Calculated properties

Calculations on HfSe2Te2Ti (P2/m, no. 10) ([010] axis strained by +2%, remaining dimensions unchanged) with r2SCAN+D3(BJ) yield a computed energy band gap of 0.00 eV.

With r²SCAN, we obtain for magnesium carbonate (MgCO3) (P321, no. 150) (+2% uniaxial deformation along [0001]) a computed energy band gap of 5.49 eV.

Calculations on AlGa5N6 (Pmm2, no. 25) with GLLB-SC yield a computed energy band gap of 3.43 eV.

With PBEsol+DMFT, we obtain for cubic BaFeO3 ((111) biaxial strain, ε = -1.2%) a computed energy band gap of 0.00 eV.

Calculations on Na4NbO12Ta3 (Im-3m, no. 229) with vdW-DF2 yield a computed energy band gap of 2.10 eV.

With HSE, we obtain for AuBrCs2 (R-3m, no. 166) a computed energy band gap of 3.42 eV.

With HSEsol, we obtain for AuB (P4/nmm, no. 129) a computed energy band gap of 0.00 eV.

Calculations on C15 Cr2Ti ((001) biaxial strain, ε = -1.5%) with HSEsol yield a computed energy band gap of 0.00 eV.